r²SCAN+D3(BJ) run on orthorhombic NbWS4 in Pmma, no. 51, two-dimensional (2D) nanosheet, number of layers: 1 finished: workfunction = 6.05 eV